Task: estimate the DD-PBE0 on HSE06 geometries result for a N vacancy next to Ca at the Al position (VN–CaAl) in wurtzite AlN (P6_3mc, no. 186) (charge +1, spin 1/2, about Cs symmetry, nucleus: Al with 4 N at 1.85 to 1.91 Å, 2.94 Å from the atom with the most spin, mean of 2 alike) (remark: the isotropic part lacks core polarization).
Answer: isotropic ²⁷Al hyperfine coupling a 9.58 MHz and axial ²⁷Al hyperfine coupling b (A∥ = a + 2b) 0.79 MHz

Q: What does r2SCAN on HSE06 geometries give for C at the O position next to C at the O position (CO–CO) in sapphire (Al2O3) (charge 0, spin 1, about C1 symmetry, nucleus: Al with 5 O at 1.86 to 2.06 Å, 3.28 Å from the atom with the most spin) (remark: the isotropic part lacks core polarization)?
A: The isotropic ²⁷Al hyperfine coupling a is 31.9 MHz and the axial ²⁷Al hyperfine coupling b (A∥ = a + 2b) is 4.06 MHz.